PET-OMat-S (machine-learned potential) predicts that the CGeSi2(010) surface [Cm] (thickness t = 6.8 Å) has a γ_surf of 1.08 J m⁻².

r²SCAN+rVV10 gives the ordered NiGe0.5Si0.5(100) surface [P2_1] (thickness t = 4.7 Å) (remark: doubtful: it includes the strain energy of another functional's geometry) a γ_surf of 1.04 J m⁻².

DFT (PBE) predicts that the t-tellurium(0001) surface (thickness t = 15.9 Å) has a γ_surf of 0.35 J m⁻².

DFT (PBEsol) predicts that the (100) surface of AgAl5 [C2/m] (21.0 Å film) has a γ_surf of 0.97 J m⁻².